Σ13 (431)[-111] symmetric tilt grain boundary in rock-salt MgO
functional: DFT-r2SCAN
minimum Mg-Mg separation: 2.56 Å
shortest Mg···O contact: 1.94 Å
minimum O-O separation: 2.52 Å